Crystal	Symmetry	Case	Functional	Mean-field T_N from linear-response exchange constants [K]
NiKF₂	P4/mmm	-	r²SCAN linear response, mean field	170
Ac2NiPdO6	R-3	transition: Néel	r²SCAN linear response, mean field	182
FeTlO₂	I-42d	-	r²SCAN linear response, mean field	1560
Ba3TiTc2O9	P4/mmm	-	r²SCAN linear response, mean field	1145